In-La co-doped wurtzite AlN with 8.33% In and 8.33% La on the cation sites, zero pressure, one Al40In4La4N48 SQS, single-domain state; r2SCAN meta-GGA (remark: not checked against measurements); elastic constant C11 322 GPa; elastic constant C12 132 GPa; elastic constant C13 104 GPa; elastic constant C33 323 GPa; elastic constant C44 89 GPa
wurtzite AlN doped with 16.7% La on the cation sites, zero pressure, one Al40La8N48 SQS, single-domain state; HSE06 hybrid DFT (remark: not checked against measurements); elastic constant C11 289 GPa; elastic constant C12 131 GPa; elastic constant C13 105 GPa; elastic constant C33 306 GPa; elastic constant C44 81 GPa